Calculated properties

At the r²SCAN+rVV10 level, tetragonal LaBi2Cu2O4Te2 [I4/mmm, No. 139] shows an elastic modulus c11 of 135 GPa, an elastic modulus c12 of 66.1 GPa, an elastic modulus c13 of 36.6 GPa, an elastic modulus c33 of 79.7 GPa, an elastic modulus c44 of 27.8 GPa and an elastic modulus c66 of 50.6 GPa.

According to HSE, triclinic C12H14N2O4SZn [P-1, No. 2] has a calculated minimum direct band gap of 3.34 eV and a calculated Eg^SOC of 3.34 eV.